1. atomic Cl adlayer on Si-terminated NbSi2(10-12), surface cell area 1.53 nm²: r2SCAN+rVV10//rev-vdW-DF2 (remark: not checked against measurements; the surface itself rearranges; at best metastable in rev-vdW-DF2; may be far too high, as forms that rebuild the surface were set aside) mean formation energy per adsorbate (13.0 per nm², against Cl2(g)) -1.49 eV
2. gaseous ZrCl(OH)2⁻, singlet, anion of: chlorodihydroxozirconium: ωB97X-D3(BJ) Hirshfeld charge on the Zr atom 0.03 e, Hirshfeld charge on the Cl atom -0.37 e, Hirshfeld charge on each hydroxo ligand -0.33 e